First-principles data

Within PBEsol on HSE06 geometries, the $\mathrm{Ag_{Hf}}$ defect in ordered Hf$_{0.5}$Zr$_{0.5}$O$_{2}$ (space group Pc) (polar orthorhombic phase, Hf and Zr in alternate (001) planes, charge 0, spin 1/2, about C1 symmetry, nucleus: Zr with 7 O at 2.02 to 2.27 Å, 2.1 Å from the atom with the most spin) (remark: hardly checked against measurements for such a metal; the isotropic part is numerically unsure by about 3 MHz; the isotropic part lacks core polarization) is found to have an a$_{iso}$(⁹¹Zr) of 9.43 MHz.
Within PBEsol on HSE06 geometries, $\mathrm{F_{i}}$–$\mathrm{Nb_{Zr}}$ in monoclinic zirconium oxide (charge -2, spin 1, about C1 symmetry, nucleus: Zr with 7 O at 2.03 to 2.30 Å, 3.39 Å from the atom with the most spin) (remark: hardly checked against measurements for such a metal; the isotropic part is numerically unsure by about 3 MHz; the isotropic part lacks core polarization) is found to have an a$_{iso}$(⁹¹Zr) of -3.66 MHz.